Calculated properties

Formula, Space group, Method, Result
Co₉S₈, Fm-3m, r²SCAN, average Bader volume of Co 10.3 Å^3; average Bader volume of S 17.1 Å^3
Sr2TiO(PO4)2, Cc, r²SCAN, splitting of the top two valence bands 0.00 eV
La3Ir2Pd2Si4, Immm, r²SCAN, La 5d orbital occupancy per atom 2.1; band center ε_5d − EF of occupied La states -2.72 eV; La 4f orbital occupancy per atom 0.2; band center ε_4f − EF of occupied La states -2.05 eV; Ir 5d orbital occupancy per atom 8.0; band center ε_5d − EF of occupied Ir states -3.60 eV
BaPt2CuGa4, R-3m, r²SCAN, optical absorption per unit volume of a small spherical particle in water between 400 and 700 nm 25 μm²/μm³; optical absorption per unit volume of a small spherical particle in water between 700 and 1350 nm 4.6 μm²/μm³
Cu4NiS4, I-42m, r2SCAN + spin-orbit coupling, MAE density -0.39 MJ/m³; magneto-crystalline anisotropy energy E_MCA -0.36 meV per magnetic atom
CuGaLaPt₂, I-4m2, r²SCAN, optical absorption per unit volume of a small spherical particle in water between 400 and 700 nm 18 μm²/μm³; optical absorption per unit volume of a small spherical particle in water between 700 and 1350 nm 6.3 μm²/μm³
C26H24Cl2CoN4O8, P-1, r2SCAN+rVV10, hole effective mass along a direction 13° from [111] 50 mₑ
C₁₀H₁₄N₂O₂S, P-1, r2SCAN+rVV10, N 2p orbital occupancy per atom 3.5; occupied N 2p band center relative to the valence band maximum -4.33 eV; S 3p orbital occupancy per atom 1.5; occupied S 3p band center relative to the valence band maximum -7.16 eV